When the (100) surface of SrIr2In2 (P4/nmm) (4.5 Å film) is calculated with HSE06, the computed band-gap energy is 0.00 eV.

When a neutral Mo vacancy (next to 1 Mo and 7 Nb) in Nb4Mo5 (P-3m1) (36-atom cell, Nb-rich) is calculated with HSE06 (remark: doubtful: it includes the strain energy of another functional's geometry), the defect formation enthalpy ΔH_f is 3.26 eV.

We ran r2SCAN on Ca on the La site (19-fold site) in La₂Ti₂SiO₉ (No. 12) (1 out of 4) and found that its net magnetic moment of the simulation cell (spin only) is 1 μ_B and its largest local magnetic moment (spin contribution) is 0.308 μ_B.

We ran LDA on In on the Si site (site 1 of 2) in α-strontium metasilicate (No. 15) (1 out of 6) and found that its net magnetic moment of the simulation cell (spin only) is 0.996 μ_B and its largest local magnetic moment (spin contribution) is 0.141 μ_B.

We ran PBEsol on Zr₂TiC₂ (No. 12) and found that its volume is 14.2 Å³/atom.

When an ordered Ta₀.₅Nb₀.₅Au(010) slab (No. 35) (d_slab = 4.2 Å) is calculated with PET-OMat-S (machine-learned potential), the specific surface energy is 1.53 J m-2.

When PrTeCl (P4/nmm) is calculated with PBEsol+SOC, the largest local magnetic moment (spin contribution) is 1.930 μ_B and the largest absolute orbital contribution to an atom's magnetic moment is 1.568 μ_B.

We ran r2SCAN on Bi on the As site in chalcopyrite zinc silicon arsenide (1 out of 16) and found that its substitutional energy is 1.43 eV.

We ran HSE06 on a Pb₂CdSeTe₂(110) slab (No. 12) (d_slab = 12.5 Å) and found that its specific surface energy is 0.14 J m-2.

When BaMnP₂S₈ (No. 147) is calculated with PBEsol, the lowest q = 0 optical phonon frequency ν_opt (minus sign if imaginary) is 63.35 cm^-1.

We ran r2SCAN+D3(BJ) on a two-dimensional (2D) nanosheet of SnSSe (No. 186) (2 monolayers) (remark: doubtful) and found that its IP is 6.67 eV.

When F on the O site in BaB₂PbO₆ (No. 148) (1 out of 24) is calculated with r2SCAN+rVV10 (remark: doubtful: it includes the strain energy of another functional's geometry), the substitutional energy is -0.60 eV.